| Formula | Method | Remark | Hirshfeld atomic charge q(Ti) in the product [e] | Hirshfeld atomic charge q(Ge) in the product [e] |
|---|---|---|---|---|
| insertion reaction TiI₄ + GeH₂ → Ti(GeH₂I)I₃ in the gas phase | ωB97X-D3(BJ) | a species has a lower, rearranged form | 0.17 | 0.14 |